Calculated properties

Q: What does r²SCAN+rVV10 give for monoclinic KTlTe3 (C2/c) (gap: own, wavelength: 2000, thickness: 500)?
A: The birefringence at a wavelength of 2000 nm is 2.058.

Task: estimate the DFT-r2SCAN result for hexagonal SmPO4 (P6222) (remark: without LO-TO splitting).
Answer: highest phonon wavenumber at q = 0 (without LO–TO splitting) 1115 1/cm

Task: estimate the DFT-r2SCAN result for half-Heusler LuPtSb (F-43m).
Answer: calculated density 11.93 g cm⁻³, decomposition energy ΔEd (compound minus competing phases) -215 meV/atom and cohesive energy per atom 5.50 eV per atom

Task: estimate the r²SCAN+rVV10 result for orthorhombic ThAs2 (Pnma).
Answer: width of the photon-energy interval showing hyperbolic behaviour 0.00 eV, chroma in the L*a*b* color space 4, lightness index L* 78, CIE a* -4, CIE 1976 colour parameter b* 0.00 and integrated solar absorptance A_sol of an optically flat surface 50 %

Task: estimate the DFT-r2SCAN result for monoclinic RbSbCl6 (C2/c).
Answer: cell volume per atom 29.1 Å^3/atom

Task: estimate the DFT-HSE06 result for K2CuP (Cmcm).
Answer: calculated electronic band gap 1.88 eV

Q: What does PBEsol, from the optical spectrum give for hexagonal TaSeS (P63mc) (wavelength: 633, thickness: 200)?
A: The ħω_p (Drude) is 3.33 eV.

Task: estimate the r²SCAN+U result for trigonal RbLiMoO4 (P3).
Answer: E_f -2.17 eV per atom

Task: estimate the DFT-HSE06 result for kalsilite (KAlSiO4) (P63).
Answer: magnetic moment per atom 0.00 μB/atom

Q: What does DFT-r2SCAN give for monoclinic NaSbI4 (C2/m)?
A: The electron effective mass m* is 0.37 m₀.

Task: estimate the DFT-r2SCAN result for monoclinic NbO(PO4).
Answer: E_f -2.69 eV per atom

Task: estimate the r²SCAN+rVV10 result for SrMgNiH4 (P213).
Answer: magnetic moment per atom 0.00 μB/atom